Calculated properties

Mn$_3$Ni$_2$AgP$_3$ (Amm2) (-0.8% isotropic strain within the (001) plane) was studied in RPBE, where its computed band gap equals 0.0 eV.